First-principles data

## gas-phase dissociative ionization e⁻ + Hf(SiH3)(OMe)3 → Hf(SiH3)(OMe)2 + OCH3⁺ (rearranged) + 2 e⁻
ωB97M-V//ωB97X-D3(BJ) results
remark: not checked against measurements
thermochemical onset at 0 K: 12.60 eV

## the gas-phase dissociative ionization e⁻ + LiI → Li⁺ + I + 2 e⁻
r2SCAN-D4//ωB97X-D3(BJ) results
remark: not checked against measurements
thermochemical onset at 0 K: 8.86 eV

## the gas-phase dissociative ionization e⁻ + ZnH(NEtMe) → Zn(NEtMe) + H⁺ + 2 e⁻
B2GP-PLYP-D3(BJ)//ωB97X-D3(BJ) results
remark: not checked against measurements
thermochemical onset at 0 K: 16.99 eV

## the gas-phase dissociative electron attachment e⁻ + Ta(NEt2) → Ta + NEt2⁻
CCSD(T)//ωB97X-D3(BJ) results
remark: not checked against measurements; an atom's spin-orbit lowering may be too small
thermochemical onset at 0 K: 2.80 eV